{"compound": "ordered HfGa0.5Al1.5", "space_group": "R-3m", "system": "neutral aluminum antisite on the hafnium site, 24-atom supercell", "method": "rev-vdW-DF2", "density of states within about 0.4 eV of the Fermi energy [states/eV per atom]": 0.383}
{"compound": "As4Nb5Pd4", "space_group": "I4/m", "method": "vdW-DF2", "density of states within about 0.4 eV of the Fermi energy [states/eV per atom]": 0.515}
{"compound": "CoSi2Zr", "space_group": "Immm", "system": "vanadium incorporated on the zirconium sublattice (14-fold site), substitution level 1/8", "method": "HSE06", "density of states within about 0.4 eV of the Fermi energy [states/eV per atom]": 0.264, "spin polarization P close to the Fermi level [%]": -0.92, "total magnetization of the cell [μB]": 2.278, "largest atomic spin magnetic moment [μB]": 2.502}
{"compound": "InMg7", "space_group": "Fm-3m", "system": "gallium incorporated on the indium sublattice, substitution level 1/8", "method": "HSEsol", "remark": "doubtful", "density of states within about 0.4 eV of the Fermi energy [states/eV per atom]": 0.352}
{"compound": "IrO6RuSr", "space_group": "P312", "method": "PBEsol", "density of states within about 0.4 eV of the Fermi energy [states/eV per atom]": 0.586, "spin polarization P close to the Fermi level [%]": 13.87, "largest atomic spin magnetic moment [μB]": 0.785}
{"compound": "LaScZn4", "space_group": "F-43m", "system": "titanium incorporated on the scandium sublattice, substitution level 1/4", "method": "HSE06", "density of states within about 0.4 eV of the Fermi energy [states/eV per atom]": 0.460, "spin polarization P close to the Fermi level [%]": 5.82, "total magnetization of the cell [μB]": 3.364, "largest atomic spin magnetic moment [μB]": 2.055}
{"compound": "C5HfNb2Ta2", "space_group": "R-3m", "system": "titanium incorporated on the tantalum sublattice, substitution level 1/8", "method": "HSE12s", "density of states within about 0.4 eV of the Fermi energy [states/eV per atom]": 0.242}
{"compound": "Pt4S5Te3", "space_group": "Pm", "method": "r2SCAN", "density of states within about 0.4 eV of the Fermi energy [states/eV per atom]": 0.214}
{"compound": "AlC2STi4", "space_group": "P-6m2", "method": "r2SCAN", "density of states within about 0.4 eV of the Fermi energy [states/eV per atom]": 0.322}
{"compound": "Pd4Sc5Zn", "space_group": "P4/mmm", "system": "neutral palladium monovacancy (site 2 of 2), 40-atom supercell", "method": "r2SCAN+SOC", "density of states within about 0.4 eV of the Fermi energy [states/eV per atom]": 0.702}
{"compound": "N3Ta2V", "space_group": "P-6m2", "method": "r2SCAN", "density of states within about 0.4 eV of the Fermi energy [states/eV per atom]": 0.094}
{"compound": "B2Rh2Sr", "space_group": "Fddd", "method": "WC", "density of states within about 0.4 eV of the Fermi energy [states/eV per atom]": 0.247}
{"compound": "Ca2Pt2Ge", "space_group": "Fdd2", "system": "neutral Ge-on-Pt antisite, 30-atom cell", "method": "HSE12", "density of states within about 0.4 eV of the Fermi energy [states/eV per atom]": 0.265}
{"compound": "Au2Cu3Pt", "space_group": "C2/m", "system": "neutral copper antisite on the platinum site, 36-atom supercell", "method": "SOGGA", "density of states within about 0.4 eV of the Fermi energy [states/eV per atom]": 0.302}
{"compound": "YPd4Zn8", "space_group": "C2/m", "system": "neutral Zn vacancy (12-fold site), 26-atom cell", "method": "PBEsol", "density of states within about 0.4 eV of the Fermi energy [states/eV per atom]": 0.454}
{"compound": "Ti", "space_group": "P6/mmm", "method": "PBEsol", "density of states within about 0.4 eV of the Fermi energy [states/eV per atom]": 1.143}
{"compound": "CaIn9Sc2", "space_group": "P4/mmm", "method": "HISS", "density of states within about 0.4 eV of the Fermi energy [states/eV per atom]": 0.386}
{"compound": "Zr3Ti2Ir3", "space_group": "P63/mcm", "system": "neutral Ti-on-Ir antisite, 32-atom cell", "method": "HSE06", "density of states within about 0.4 eV of the Fermi energy [states/eV per atom]": 0.789}
{"compound": "CoIrTa4", "space_group": "P4/mcc", "system": "neutral tantalum monovacancy, 24-atom supercell", "method": "r2SCAN+rVV10", "density of states within about 0.4 eV of the Fermi energy [states/eV per atom]": 0.844}
{"compound": "Bi2Ni3Se2", "space_group": "I2_13", "system": "neutral selenium monovacancy, 28-atom supercell", "method": "r2SCAN", "density of states within about 0.4 eV of the Fermi energy [states/eV per atom]": 0.396}
{"compound": "MoNbTa4", "space_group": "P-1", "method": "WC", "density of states within about 0.4 eV of the Fermi energy [states/eV per atom]": 1.062}
{"compound": "Au2Cu3Pt2", "space_group": "P-1", "system": "indium incorporated on the gold sublattice, substitution level 1/8", "method": "r2SCAN", "density of states within about 0.4 eV of the Fermi energy [states/eV per atom]": 0.385}
{"compound": "La3Pt2Si4", "space_group": "C2/m", "system": "neutral lanthanum monovacancy (site 1 of 2), 27-atom supercell", "method": "OFR2", "density of states within about 0.4 eV of the Fermi energy [states/eV per atom]": 0.580}
{"compound": "TaMoS3Se", "space_group": "P-3m1", "system": "neutral Se-on-S antisite (site 3 of 3), 36-atom cell", "method": "rVV10", "density of states within about 0.4 eV of the Fermi energy [states/eV per atom]": 0.346}